Calculated properties

Within r2SCAN+rVV10, R-3m KErS2(10-14) on P63/mmc MoTe2(0001), fit 2 is found to have a work of interfacial separation of 0.311 J m-2, a shortest interatomic distance across the interface of 3.52 Å and an interface dipole of -0.224 eV. MgBr2 on Bi2Te2S was studied in r2SCAN+rVV10 with HSE06 band edges, where its CBO (MgBr2 relative to Bi2Te2S) equals 2.74 eV. a face-centered cubic Ag(111)/orthorhombic Al4CO4(110) junction was studied in r2SCAN+rVV10 (remark: this method failed a lab check: work of separation), where its work of interfacial separation equals 0.565 J m-2. trigonal CaCd2P2(0001) on a rhombohedral Al2O3(0001) substrate was studied in r2SCAN+rVV10 with HSE06 band edges, where its VBO (CaCd2P2 relative to Al2O3) equals 2.73 eV and its CBO (CaCd2P2 relative to Al2O3) equals -3.85 eV. Aea2 Si2CN4(100) on Ia-3 Sc2O3(100) was studied in r2SCAN+rVV10, where its work of interfacial separation equals 1.79 J m-2, its shortest interatomic distance across the interface equals 1.60 Å and its interface dipole equals 1.73 eV. TbMnSi2 (space group Cmcm) was studied in DFT (r2SCAN) (remark: 4f moments left out; the magnetic order is undecided), where its maximum on-site magnetic moment equals 2.28 μ_B, its saturation magnetic polarisation J_s equals 0.00 T, its absolute value of the spin polarization at E_F equals 0.00 % and its min(E_non-FM) − E_FM equals -1 meV per magnetic atom. cubic NaBr(110) on an orthorhombic Ba2ZnSb2(010) substrate was studied in r2SCAN+rVV10 with HSE06 band edges, where its VBO (NaBr relative to Ba2ZnSb2) equals -3.77 eV and its CBO (NaBr relative to Ba2ZnSb2) equals 0.953 eV. Within r2SCAN+rVV10, ML GaS supported on PtTe is found to have an unrelaxed work of adhesion of 0.259 J m-2, an interface distance d of 3.51 Å, a work function Φ of the contact of 4.78 eV and an E_vac(with sheet) − E_vac(without sheet) of -0.0720 eV.